r²SCAN gives the (1 1 0) facet of Ni5Y2B4 (space group C2/m) (spin polarization neglected) a surface energy of 1.8 J m⁻².
r²SCAN predicts that the (010) surface of Ra2Ta2O7 (space group Cmcm) has a surface energy of 0.3 J m⁻².
r²SCAN gives the (1 0 0) facet of Sn2Pd4Ca (space group P42/mnm) a surface energy of 1.0 J m⁻².
r²SCAN predicts that the (0 4 1) facet of Rh5Ti3 (space group Pbam) has a surface energy of 2.3 J m⁻².
r²SCAN gives the (11-23) facet of AgAsO3 (space group R-3) a surface energy of 0.5 J m⁻².
r²SCAN predicts that the (1 1 1) facet of V2AgO6 (space group P-1) has a surface energy of 0.5 J m⁻².
r²SCAN predicts that the (2 1 0) facet of ZnMo24W7 (space group Fm-3m) has a surface energy of 3.4 J m⁻².
r²SCAN predicts that the (1 1 0) facet of Cu2Pd3 (space group P4/mmm) has a surface energy of 1.7 J m⁻².